Simulation summary

## ZnAu2SiSe4 [Pmn2_1], -3% uniaxial strain along [001], other dimensions held
PBEsol results
calculated band gap: 0.67 eV

## wurtzite MgSe [P63mc], -0.75% uniaxial strain along [11-20]
WC results
calculated band gap: 2.58 eV
experiment: unstrained MgSe (zinc blende, F-43m): band gap 4.05 eV (300 K)